Computed values

| compound | symmetry | system | theory | remark | result |
|---|---|---|---|---|---|
| AlGaAs2 | Cm | (010) surface, 11.9 Å film | optB88-vdW | doubtful: it includes the strain energy of another functional's geometry | E_surf 0.75 J/m2 |
| trilithium antimonide (Li₃Sb) | Fm3̄m | neutral Li monovacancy (next to 8 Li), 32-atom cell | PBEsol+D3(BJ) | doubtful | total spin moment ms of the cell 0.000 Bohr magnetons; highest spin moment of any atom 0.000 Bohr magnetons |
| SnSiGe2S4Se4 | Pm | - | PBE+D3(BJ) | doubtful | density of states N(E) averaged over approximately EF ± 0.4 eV 0.156 states/eV per atom |
| TiV₃Al₂C₂(112̄0) surface | P3m1 | 4.4 Å film | revPBE | - | density of states N(E) averaged over approximately EF ± 0.2 eV 0.540 states/eV per atom |
| SrRu2As2 | I4/mmm | (100) surface, 4.2 Å film | r2SCAN+SOC | doubtful: it includes the strain energy of another functional's geometry | E_surf 1.44 J/m2 |
| MgZn₂S₃ | - | (010)-oriented slab, about 12 Å thick ({110} on the underlying cubic axes), with Te for the outermost S | DFT-LDA | - | VBM depth below vacuum 4.71 eV |
| AgAlW₂O₈ | P2/c | - | PET-MAD-S 1.6+D3(BJ) (machine-learned potential) | - | cell volume per atom 11.4 Å^3/atom |
| carborundum (SiC) | C2/m | neutral Si monovacancy (3-fold site), 48-atom cell | r2SCAN meta-GGA | - | theoretical energy separation between the highest filled and lowest empty states 0.053 eV |
| PtPdSi | I4̄m2 | neutral Pd monovacancy, 24-atom cell | r2SCAN meta-GGA | - | mean outward relaxation of the nearest neighbours around the defect -0.101 Å; maximum displacement of a host atom from its unrelaxed position 0.102 Å |
| Sb8SeS11 | Pm | - | r2SCAN+D3(BJ) | doubtful: it includes the strain energy of another functional's geometry | mixing energy relative to Sb₂Se₃ and Sb₂S₃ in the Pnma structure 0.950 meV per atom |
| aurous bromide (AuBr) | - | I dopant on a Br site in a sheet, 1 in 18 | DFT-LDA | doubtful | electron affinity 3.10 eV |
| As2S3 | P21/c | sheet, 2 layers | PBEsol+D3(BJ) | - | VBM depth below vacuum 5.73 eV |
| Li₂AgSb | Cmcm | - | SCAN | doubtful | direction-averaged hole mass mh (harmonic mean) 0.210 m₀ |
| WMoSe2Te2 | P3m1 | - | rev-vdW-DF2 | - | unit cell dimension a 3.419 Å; lattice parameter c 13.60 Å |
| Al₂PSb | R3m | Sn dopant on a Sb site, 1 in 7 | GGA-PBEsol | - | theoretical energy separation between the highest filled and lowest empty states 0.000 eV |
| 2H-MoTe2 | P63/mmc | sheet, 3 layers | rev-vdW-DF2 | - | cleavage energy Ecl 0.38 J/m2 |